- Cu (No. 225), W-H pair (W on Cu's site and interstitial H), 108-site supercell, 1.88 Å apart, sharing 4 host neighbours, H beside 5 Cu: RPBE on rescaled r2SCAN geometries (remark: not checked against measurements) binding energy (positive if they attract) 0.198 eV